DFT results

According to r²SCAN, Ti₅CN₄ [I4/m] has a calculated E_gap of 0.00 eV.

According to r²SCAN, RbSc₄Zr₃N₈ [C2/m] has a mass per unit volume of 5.32 g/cc, an energy relative to competing phases of 13 meV/atom, an atomization energy per atom of 6.42 eV/atom and a Fermi-level density of states of 0.11 per eV per atom.

According to r²SCAN, the (011) CsCuZrS₃ surface [Cmcm] has a surface energy per unit area of 0.44 J m-2.

At the r²SCAN level, LaZr₃N₄ [Pm3̄m] shows a V/N of 13.6 A^3/atom.

According to r²SCAN, TaPt5Si [P4/mmm] has a V/N of 15.5 A^3/atom.

At the r²SCAN level, the (100) Y₅Ge₄ surface [Cmce] shows a surface energy per unit area of 1.10 J m-2.

According to r²SCAN, GeSi₃₅C₃₆ [P3m1] has a shear elastic modulus of 201 GPa and a modulus of elasticity of 466 GPa.

At the r²SCAN level, Pd₃B [Pnma] shows an E_form of -0.27 eV/atom.

At the r²SCAN level, NaZr₂CS₂ [P3̄m1] shows a mass per unit volume of 4.55 g/cc, an energy relative to competing phases of 1 meV/atom, an atomization energy per atom of 5.88 eV/atom and a Fermi-level density of states of 0.19 per eV per atom.

At the r²SCAN level, the (0001) surface of NaY2S3 [P63/mmc] shows a surface energy per unit area of 0.58 J m-2.

At the r²SCAN level, Hf7Hg2H [I4/mmm] shows a magnetic moment per atom of 0.00 μB/atom.

According to r²SCAN, the (022̄1) Ta₂MnCo₃ surface [R3̄m] has a workfunction of 4.26 eV.

At the r²SCAN level, Ba₄Ti₂Nb₄O₁₃ [Fmm2] shows a mass per unit volume of 6.32 g/cc, an energy relative to competing phases of 42 meV/atom, an atomization energy per atom of 6.49 eV/atom and a Fermi-level density of states of 0.11 per eV per atom.

According to r²SCAN, NiSc₆S₆ [R3̄] has an E_form of -1.88 eV/atom.

At the r²SCAN level, Pr₂Si₂S₇ [P2₁/c] shows a V/N of 24.8 A^3/atom.

At the an estimate of Ce³⁺'s light (r2SCAN+U ΔSCF and a learned potential's force constants) level, Cs₂NaYH₆ [Fm3̄m] shows an estimated Ce³⁺ Stokes shift of 0.22 eV and a predicted full width at half maximum of each of the two Ce³⁺ emission sub-bands at 300 K of 294 meV.